Formula, Symmetry, System, Theory, Computed electronic band gap [eV], experiment
Ca2Zn2OSe2F2, I4/mmm, -, HSE, 3.70, -
GaAsO4, I-4, -, LDA, 3.74, -
NbTi5C6, P-3m1, uniaxial strain ε = -1.5% along [0001], HISS, 0.00, -
Y2HfO3, I4/mmm, on the lattice of Y2HfN3, HISS, 0.00, -
Sn2OF2, C2/m, -, HSE, 3.15, -
AlCl2I, C2/m, -, rVV10, 3.31, -
SnGe5, P6_3mc, -, HSE, 0.00, -
YAgZn, P-6m2, -, HSE, 0.00, -
CdNi2Si2, I4/mmm, -, GGA-PBEsol, 0.00, -
KMgCuS2, P2/c, +3% shear strain between [001] and [010], DD-RSH-CAM, 4.88, -
BiSbTe5, Cm, -1% uniaxial strain along [010], DD-r2SCANH, 0.79, -
MgHgSe2, Pmn2_1, -, HSE, 1.33, -
Ag3Cu, P4/mmm, -, HSE, 0.00, -
GeN, Pnnm, -, r2SCAN+D3(BJ), 1.42, -
CoPd3Si8, Cmmm, -, r²SCAN, 0.00, -
ZrSnO4, I-4m2, +2.4% (001) biaxial strain, GGA-PBEsol, 3.04, -
SbGa3N2As2, P3m1, -, LDA, 0.00, -
AuSbTe, C2/c, -, HSE, 0.65, -
PtPdAgIn, Pmmm, -, LDA+SOC, 0.00, -
ScZrRuFe, F-43m, -, HSE, 0.00, -
HfZr2, P6/mmm, -1% biaxial strain in the (0001) plane, HSE, 0.00, "unstrained HfZr2 (phase not stated): band gap 0 eV (a metal, no gap)"
Ta2WRu, F-43m, -, HSE, 0.00, -
ScZnIn, F-43m, -, HSE, 0.00, -
Ca3Pd2, Immm, -, AM05, 0.00, -